Cu (copper) (Fm-3m), interstitial fluorine atom at an extrinsic-type stacking fault lying in the (111) plane by r2SCAN -> Bader charge of F (on the lowest site in the fault) -0.80 e, distance from F to its nearest atom (on the lowest site in the fault) 2.027 Å, Bader charge of F (far from the fault) -0.76 e, distance from F to its nearest atom (far from the fault) 1.916 Å, relaxation volume (far from the fault) 16.4 Å³